First-principles data

| compound | symmetry | case | method | remark | result |
|---|---|---|---|---|---|
| Ge2SeTe | Pmn21 | +2.4% biaxial strain in the (010) plane, other dimensions held | DFT-LDA | - | hole effective mass mh* harmonically averaged over directions 0.358 mₑ |
| C₁₂H₈AgN₅O₃ | C2 | at 4 gigapascals | rVV10 | - | hole effective mass mh* harmonically averaged over directions 3.634 mₑ |
| As6 Bi1 Na3 Se12 | P-3 | - | r2SCAN meta-GGA | - | hole effective mass mh* harmonically averaged over directions 0.651 mₑ |
| Ag2N2C2SO | Pm | - | rev-vdW-DF2 | - | hole effective mass mh* harmonically averaged over directions 0.815 mₑ; Hill-averaged shear modulus GH 4.21 GPa; Young's modulus E in the Hill approximation 11.57 GPa; νH 0.374; longitudinal sound speed in the polycrystalline material 2.346 km s⁻¹ |
| MgIn2SiO6 | R-3 | - | r²SCAN+rVV10 | - | hole effective mass mh* harmonically averaged over directions 2.162 mₑ |
| C6H14S5 | C2 | at 3 GPa | r²SCAN+D3(BJ) | - | hole effective mass mh* harmonically averaged over directions 1.402 mₑ |
| Xe | Fm-3m | - | HSEsol | doubtful: the result may owe much to the strain of another method's geometry | hole effective mass mh* harmonically averaged over directions 1.981 mₑ |
| Cd1 O6 Sr1 Ta1 Y1 | F-43m | - | DFT (PBEsol) | doubtful | hole effective mass mh* harmonically averaged over directions 0.598 mₑ |